Computed values

* SV⁰ in 3C-SiC with cap C and side Ge and back Sn at (−2, +2, −2)% strain: VASP (PBE) zero-field splitting D 1522 MHz, rhombic fine-structure parameter E 265 MHz, isotropic part of the ¹³C hyperfine tensor at C1 56.4 MHz, anisotropic component b of the hyperfine interaction with ¹³C at C1 12.2 MHz
* CsTlF₂ (P2₁/m, #11): r2SCAN+rVV10 total magnetic moment per atom 0.00 μB per atom